Simulation summary

carbon dioxide (CO₂) [Pbcn] / MACE-MPA-0+D3(BJ) (machine-learned potential) / energy relative to the Pa-3 structure 8.52 meV/atom